Simulation summary

a-Ga-Zn-O (cation ratio Ga:Zn = 1:5), Zn atom (bonded to 4 O; 2.14 Å from the defect) at an O vacancy (charge +2; the missing O was bonded to 1 Ga and 2 Zn; nearest metals Ga at 1.8 Å, Zn at 2.1 Å, Zn at 2.5 Å, Zn at 3.2 Å and Zn at 3.6 Å); r2SCAN (remark: such values missed their lab check; a learned potential made the glass); ⁶⁷Zn quadrupole coupling C_Q (eQV_zz/h) 38.6 MHz; quadrupole asymmetry parameter η 0.71
a-In-Zn-O (cation ratio In:Zn = 1:5), Zn atom (bonded to 4 O; 3.90 Å from the defect) at an O vacancy (charge 0; the missing O was bonded to 4 Zn; nearest metals Zn at 1.7 Å, Zn at 1.8 Å, Zn at 1.9 Å, Zn at 2.1 Å and Zn at 3.2 Å); HSE06 on r²SCAN geometries (remark: such values missed their lab check; a learned potential made the glass; it may ionize in a larger cell; the sign means little, as η is near 1); ⁶⁷Zn quadrupole coupling C_Q (eQV_zz/h) 11.9 MHz
amorphous Ga-Zn oxide (Ga:Zn = 1:1), Zn atom (with a share of the trapped electrons; neighbours O at 2.00, 2.09 and 2.17 Å; nearest metal Ga at 2.44 Å; 5.45 Å from the defect) at an O vacancy holding one H (charge -1; as H on metal; the missing O was bonded to 2 Ga and 1 Zn; nearest metals Zn at 1.7 Å, Ga at 1.9 Å, Zn at 2.5 Å, Zn at 3.0 Å and Ga at 3.1 Å); LAK on r²SCAN geometries (remark: such values missed their lab check; a learned potential made the glass; metals trap two of the electrons; includes a lasting rearrangement of the glass); ⁶⁷Zn quadrupole coupling C_Q (eQV_zz/h) -22.0 MHz; quadrupole asymmetry parameter η 0.29
a-In-Zn-O (cation ratio In:Zn = 1:2), Zn atom (with a share of the trapped electrons; neighbours O at 1.89, 2.05 and 2.07 Å; nearest metal In at 2.46 Å; 3.06 Å from the defect) at an O vacancy holding one H (charge -1; as H on metal; the missing O was bonded to 3 Zn; nearest metals Zn at 1.7 Å, Zn at 1.7 Å, Zn at 2.8 Å, Zn at 3.1 Å and In at 3.1 Å); r2SCAN (remark: such values missed their lab check; a learned potential made the glass; it may ionize in a larger cell; metals trap two of the electrons, and in HSE06 such forms are almost never as stable as charge +1; includes a lasting rearrangement of the glass); ⁶⁷Zn quadrupole coupling C_Q (eQV_zz/h) -24.4 MHz; quadrupole asymmetry parameter η 0.62